Computed values

Ba-substituted polar orthorhombic Hf0.5Zr0.5O2 with Ba on 6.25% of cation sites and 3.12% of the O sites vacant to compensate it, (001) film, biaxial strain ε = -2%, one quasi-random cation arrangement in a Hf15Zr15Ba2O62 cell; r2SCAN+rVV10 (remark: not checked against measurements); average clamped static dielectric constant: 22.0; κ along the surface normal of the film (static, fixed strain): 25.5; one third of the trace of the optical dielectric tensor: 4.86; static dielectric constant for E ∥ a (long axis), clamped cell: 19.3; static dielectric constant along b at fixed strain: 21.2; static dielectric constant along the polar c axis at fixed strain: 25.5
anatase TiO2 supercell of 8 formula units with 1 Ti replaced by La and 1 H added interstitially, stress-free P1 cell, most stable atomic arrangement found, axes from the ideal anatase lattice (a ≤ b), evaluated for a single domain at 0 K with strain clamped; DFT (PBEsol) (remark: the same calculation in r2SCAN+rVV10 missed its lab check; the cell is polar, so this may be a frozen ferroelectric's response); average static dielectric constant: 44.4; εs along a: 67.9; εb(0): 36.8; c-axis static κ: 28.4
tetragonal (P42/nmc) Hf0.5Zr0.5O2 with La on 6.25% of the cation sites, Al on 6.25% of the cation sites and compensating vacancies on 3.12% of the O sites, stress-free, one quasi-random Hf14Zr14La2Al2O62 cell; HSE06 hybrid DFT (remark: the same calculation in r2SCAN+rVV10 missed its lab check; the tetragonal cell is distorted, and is tetragonal only on average); average clamped static dielectric constant: 29.4; smallest principal component of the clamped static dielectric tensor: 23.6; second-largest principal static permittivity at constant strain: 31.2; ε_max^S (static, largest principal value): 33.4
P42/nmc tetragonal HfO2 containing 9.38% yttrium and 9.38% phosphorus on the metal sites, 0 GPa, Hf26Y3P3O64 quasirandom supercell, single configuration; DFT (PBEsol) (remark: the same calculation in r2SCAN+rVV10 missed its lab check; the tetragonal cell is distorted, and is tetragonal only on average; the cell is held, and may deform if free); average clamped static dielectric constant: 45.1; smallest principal component of the clamped static dielectric tensor: 27.4; second-largest principal static permittivity at constant strain: 33.2; ε_max^S (static, largest principal value): 74.8
charge-compensated Gd/Ti co-doped polar orthorhombic HfO2 (Pca2_1) with Gd on 12.5% and Ti on 6.25% of cation sites and vacancies on 3.12% of O sites, 0 GPa, Hf26Gd4Ti2O62 quasirandom supercell, single configuration; HSE06 hybrid DFT (remark: the polar phase is strongly distorted); average clamped static dielectric constant: 23.2; static dielectric constant for E ∥ a (long axis), clamped cell: 20.0; static dielectric constant along b at fixed strain: 24.0; static dielectric constant along the polar c axis at fixed strain: 25.4
O-deficient, La-doped monoclinic Hf0.5Zr0.5O2 (P21/c), 6.25% of cation sites holding La and 1.56% of O sites empty for charge neutrality, in-plane lattice fixed to the polar phase's (001) plane at +2% biaxial strain, most stable orientation of this phase, one Hf15Zr15La2O63 special quasirandom structure; DFT (PBEsol) (remark: not checked against measurements); average clamped static dielectric constant: 20.4; clamped static ε⊥ with the long axis and the twofold axis in-plane: 23.4; one third of the trace of the optical dielectric tensor: 5.08; smallest principal component of the clamped static dielectric tensor: 17.3; second-largest principal static permittivity at constant strain: 20.4; ε_max^S (static, largest principal value): 23.4
P42/nmc tetragonal ZrO2 containing 12.5% lanthanum and 12.5% niobium on the metal sites, 0 GPa, Zr24La4Nb4O64 quasirandom supercell, single configuration; r2SCAN+rVV10 (remark: this method missed its lab check; the tetragonal cell is distorted, and is tetragonal only on average); average clamped static dielectric constant: 36.2; smallest principal component of the clamped static dielectric tensor: 24.4; second-largest principal static permittivity at constant strain: 41.4; ε_max^S (static, largest principal value): 42.9
perovskite PbTiO3, (001) film at +1% biaxial strain, space group Amm2, pseudocubic axes a ≤ b, single domain at 0 K and fixed strain; r2SCAN+rVV10 with PBEsol's Born charges and ε∞ (remark: this method missed its lab check; the cell is polar, so this may be a frozen ferroelectric's response); average static dielectric constant: 225; static εr perpendicular to the film surface: 181; εs along a: 247; εb(0): 247; c-axis static κ: 181